DFT results

Within r²SCAN+rVV10//rev-vdW-DF2, the surface reaction SiN(CH3)2(ads) + H(ads) → HN(CH3)2(ads) + Si(ads) on Si-terminated PtSi(011) (lattice parameters b < a < c) (remark: not checked against measurements) is found to have a reaction energy (each species adsorbed separately) of 0.28 eV.
Within optB88-vdW//rev-vdW-DF2, CHCHC* → CHC* + CH* on Ir(111) (remark: not checked against measurements) is found to have a reaction energy (each species adsorbed separately) of 0.05 eV.